DFT results

crystal  space group  case  measured  functional  remark  result
T′-lanthanum copper oxide  I4/mmm  under biaxial strain of -1.5% in the (100) plane  -  DFT-LDA  -  DOS within ~0.2 eV of E_F 0.220 states/eV per atom; strain energy E_s 4.488 meV/atom; average in-plane stress (σ_xx + σ_yy)/2 (tensile > 0) -3.534 GPa
AuCrSc2C  P4/mmm  at a pressure of 4 GPa  -  mBEEF  -  DOS within ~0.2 eV of E_F 0.452 states/eV per atom; spin polarisation in the vicinity of the Fermi level 11.02 %
Cu4FeS4  I-42m  +1% uniaxial strain parallel to [001]  -  MACE-MPA-0 (machine-learned potential)  -  lowest optical-branch frequency at the BZ center (negative for an imaginary mode) 84.27 1/cm
caesium tellurite (Cs2TeO3)  P321  -  -  HSE06+BSE  -  binding energy E_b of the lowest-energy direct exciton 1.690 eV; energy of the first bright exciton 3.467 eV; n_BSE(589 nm) 1.856
Ga2B2P3Sb  R3m  keeping the Al2B2P3Sb lattice  -  HSE06 hybrid DFT  -  theoretical lowest direct bandgap 1.293 eV
ordered Sn0.5Si0.5O2  I-4  -  -  PBEsol+D3(BJ)  -  theoretical lowest direct bandgap 3.803 eV
ScHgRbF6  P312  -2.4% uniaxial strain parallel to [11-20]  -  HSE06 hybrid DFT  -  theoretical lowest direct bandgap 5.416 eV
spinel trizirconium tetranitride  -  -  -  r2SCAN meta-GGA  -  formation energy per atom -1.77 eV atom⁻¹
GaIn2F5  I4mm  +2% uniaxial strain parallel to [110]  -  r2SCAN+rVV10  -  lowest optical-branch frequency at the BZ center (negative for an imaginary mode) 47.26 1/cm
ordered ZnSn0.75Ge0.25N2  P1  at a pressure of 5 GPa  -  DFT (PBEsol)  -  average volume per atom 12.5 Å^3/atom
LiZrSi  P-6m2  -  -  HSE06 hybrid DFT  -  formation energy per atom -0.48 eV atom⁻¹
SnMnNa2STe3  Cm  -  -  HSE06 hybrid DFT  -  theoretical band gap 0.00 eV
Cu2Ba3O5  Immm  -  -  DFT (PBEsol)  -  average volume per atom 15.8 Å^3/atom
Au2AgTa3  C2/m  -  -  vdW-DF2  -  DOS within ~0.4 eV of E_F 0.805 states/eV per atom
Ag2SrS2  P-3m1  -  -  HSE12  -  average volume per atom 22.4 Å^3/atom
AgCuSr2  P4/mmm  -  -  HISS  -  lowest optical-branch frequency at the BZ center (negative for an imaginary mode) 59.08 1/cm
InZr4B2S  P-6m2  -  -  DFT (PBEsol)  -  formation energy per atom -0.89 eV atom⁻¹
PtCo2Al  I-4m2  -  -  DFT (PBEsol)  -  calculated density 11.50 g/cm^3; mean distance to the closest neighbouring atom 2.566 Å; a 3.734 Å; cell length c 7.043 Å; ⟨d_NN⟩ (Co site, 12-fold coordination) 2.591 Å
Au7Cu  Fmmm  -  -  SCAN+rVV10  doubtful: it includes the strain energy of another functional's geometry  formation energy per atom -0.01 eV atom⁻¹
Al5Nb  R-3c  -  -  MS1  -  formation energy per atom -0.26 eV atom⁻¹
Al3P2As  I-4m2  under biaxial strain of +1% in the (001) plane  -  DFT (PBEsol)  -  strain energy E_s 1.515 meV/atom; average in-plane stress (σ_xx + σ_yy)/2 (tensile > 0) 1.156 GPa
trimagnesium dinitride (Mg3N2)  R-3c  at a pressure of 4 GPa  Mg3N2 (anti-bixbyite, Ia-3) at ambient pressure: band gap 2.8 eV  DD-RSH-CAM  -  theoretical band gap 2.75 eV
InPdPtSc  F-43m  (111)-plane biaxial strain: -3.6%, cell clamped out of plane  -  mBEEF  -  DOS within ~0.2 eV of E_F 0.419 states/eV per atom; mean Fermi velocity ⟨v_F⟩ 7.212 10⁵ m/s; strain energy E_s 51.75 meV/atom; average in-plane stress (σ_xx + σ_yy)/2 (tensile > 0) -14.42 GPa
BiInY6CO  F-43m  -  -  r2SCAN meta-GGA  -  DOS within ~0.4 eV of E_F 0.608 states/eV per atom; ω_max(Γ) of the simulation cell 456.1 1/cm; mixing enthalpy with respect to Fm-3m Y6InBiO2 and Fm-3m Y6InBiC2 -24.91 meV/atom